AgPdCl6 in C2/c by r²SCAN+rVV10 -> calculated direct gap Eg^dir 0.38 eV